First-principles data

We ran PBEsol on Mn_{Pb} in plumbic oxide (space group Pnma) (1-in-8 replacement) and found that its DOS near EF (about ±0.4 eV) is 0.125 states/eV per atom, its near-EF spin polarization is 64.85 %, its net spin magnetisation per cell is 2.647 μB and its largest atomic spin magnetic moment is 2.018 μB.
When Ti₂Si₂MoC₅ (space group R3m) is calculated with r²SCAN+SOC, the DOS near EF (about ±0.4 eV) is 0.322 states/eV per atom.
When Vac_{Ru}× (site 1 of 4) in Al₈CuCoRu₆ (space group P4/mmm) (supercell size: 32 atoms) is calculated with HSE06, the DOS near EF (about ±0.4 eV) is 0.332 states/eV per atom.
We ran HSE06 on AlYSi₂ (space group P3̄m1) and found that its DOS near EF (about ±0.4 eV) is 0.258 states/eV per atom.
When Hf4Zr2S3 (space group P-1) is calculated with HSE06, the DOS near EF (about ±0.4 eV) is 0.249 states/eV per atom and the mixing enthalpy with respect to P3̄m1 Zr₂S and P3̄m1 Hf₂S is 0.467 meV atom⁻¹.
We ran OFR2 on Cr_{W} in Al₂W₃Ti₃ (space group R32) (1-in-12 replacement) and found that its DOS near EF (about ±0.4 eV) is 1.039 states/eV per atom.
When Cu₁₁NiLa (space group P1̄) is calculated with PBEsol, the DOS near EF (about ±0.4 eV) is 0.375 states/eV per atom.
When Pt₂Nb (space group Immm) is calculated with BEEF-vdW, the DOS near EF (about ±0.4 eV) is 0.573 states/eV per atom.
When Ti₃ScMg₂S₈ (space group R3̄m) is calculated with r2SCAN, the DOS near EF (about ±0.4 eV) is 0.657 states/eV per atom.
We ran GAM on S_{B} in AlB2-type vanadium diboride (space group P6/mmm) (1-in-16 replacement) and found that its DOS near EF (about ±0.4 eV) is 0.423 states/eV per atom.
We ran PBEsol on Vac_{Pt}× in Al₆PtY₂Ge₄ (space group R3̄m) (supercell size: 52 atoms) and found that its DOS near EF (about ±0.4 eV) is 0.265 states/eV per atom.
We ran PBEsol on V12Al3Sn (space group Pmmm) and found that its DOS near EF (about ±0.4 eV) is 1.316 states/eV per atom.
We ran PBEsol on Oᵢ× in FeLa₂MgO₆ (space group R3̄) (supercell size: 40 atoms) and found that its DOS near EF (about ±0.4 eV) is 0.341 states/eV per atom, its near-EF spin polarization is -99.83 %, its net spin magnetisation per cell is 8 μB and its largest atomic spin magnetic moment is 1.664 μB.
We ran r2SCAN on Mg_{Zn} in Zn₂AgZr (space group Fm3̄m) (1-in-16 replacement) and found that its DOS near EF (about ±0.4 eV) is 0.397 states/eV per atom.
When iron diindium tetraselenide (space group I4̄2m) is calculated with r²SCAN+rVV10, the DOS near EF (about ±0.4 eV) is 0.126 states/eV per atom, the near-EF spin polarization is -98.51 % and the largest atomic spin magnetic moment is 3.436 μB.
When In_{Al} in BiAlLa₆ (space group P4/mmm) (1-in-4 replacement) is calculated with r²SCAN+SOC, the DOS near EF (about ±0.4 eV) is 1.175 states/eV per atom.
We ran OFR2 on full-Heusler PbPd₂Dy and found that its DOS near EF (about ±0.4 eV) is 1.443 states/eV per atom, its near-EF spin polarization is -66.55 % and its largest atomic spin magnetic moment is 4.576 μB.
We ran r²SCAN+D3(BJ) on Ta_{Hf} (next to 3 Se and 3 Te) in ordered Hf₀.₇₅Ti₀.₂₅SeTe (space group P3m1) (1-in-9 replacement) and found that its DOS near EF (about ±0.4 eV) is 0.358 states/eV per atom.
We ran optB88-vdW on δ′-dititanium nitride and found that its DOS near EF (about ±0.4 eV) is 0.515 states/eV per atom.
We ran PBEsol on Znᵢ× in ZnCu₂CaBa₂O₆ (space group P4/mmm) (supercell size: 48 atoms) and found that its DOS near EF (about ±0.4 eV) is 0.125 states/eV per atom.
We ran optB88-vdW on AlIn₂PAs₂ (space group P3̄m1) and found that its DOS near EF (about ±0.4 eV) is 0.457 states/eV per atom.
We ran PBEsol on Hg_{Ga} in GaAuSc (space group P6̄m2) (1-in-12 replacement) and found that its DOS near EF (about ±0.4 eV) is 0.525 states/eV per atom.
We ran r2SCAN on Mo₃V₂NbSi₂ (space group C2) and found that its DOS near EF (about ±0.4 eV) is 0.460 states/eV per atom and its mixing enthalpy with respect to R32 V₃Mo₃Si₂ and R32 Nb₃Mo₃Si₂ is 26.32 meV atom⁻¹.
When Co_{Ru} in AlNiRuMn (space group F4̄3m) (1-in-8 replacement) is calculated with PBEsol, the DOS near EF (about ±0.4 eV) is 0.663 states/eV per atom, the near-EF spin polarization is 49.51 %, the net spin magnetisation per cell is 32.65 μB and the largest atomic spin magnetic moment is 3.090 μB.